First-principles data

baddeleyite (ZrO$_2$), pair made of the O self-interstitial and a Ge dopant on a Zr site by r²SCAN -> metastable transition level above valence band (0/-1) 2.17 eV, metastable transition level above valence band (-1/-2) 1.18 eV, metastable transition level above valence band (-2/-3) 3.77 eV, metastable transition level above valence band (-3/-4) 2.83 eV
rutile SnO$_2$ (space group P4$_2$/mnm, No. 136), pair made of a Nb dopant on a Sn site and a N dopant on an O site by HSE -> metastable transition level above valence band (+2/+1) 0.54 eV, metastable transition level below conduction band (+2/+1) 2.30 eV
α-quartz SiO$_2$ (space group P3$_2$21, No. 154), pair made of interstitial Li and a S dopant on an O site by r²SCAN (remark: the host may rearrange around S_O–Li_i(0); the host may rearrange around S_O–Li_i(-1)) -> metastable transition level above valence band (0/-1) 4.69 eV
sapphire (Al$_2$O$_3$), C dopant on an Al site by HSE (remark: the host may rearrange around C_Al(-3)) -> metastable transition level above valence band (-2/-3) 5.96 eV, metastable transition level below conduction band (-2/-3) 2.15 eV
baddeleyite-type HfO$_2$, pair made of a Ti dopant on a Hf site and a Sr dopant on a Hf site by r²SCAN (remark: the host may rearrange around Sr_Hf–Ti_Hf(0)) -> metastable transition level above valence band (0/-1) 0.55 eV
rutile GeO$_2$, pair made of a N dopant on an O site and a F dopant on an O site by r²SCAN (remark: F_O–N_O(+6) may not be converged; the host may rearrange around F_O–N_O(+6)) -> metastable transition level above valence band (+6/+5) -1.01 eV
HfZrO4 (space group Pc), La on Zr's site next to Mg on Hf's site, an ordered alloy by r²SCAN -> metastable transition level above valence band (-2/-3) 0.74 eV
zinc-blende SiGe (space group F-43m), C on Si's site next to interstitial F, an ordered alloy by HSE (remark: C_Si–F_i(+1) can rearrange into a lower defect; the host may rearrange around C_Si–F_i(0)) -> metastable transition level above valence band (+1/0) 0.75 eV, metastable transition level below conduction band (+1/0) 0.34 eV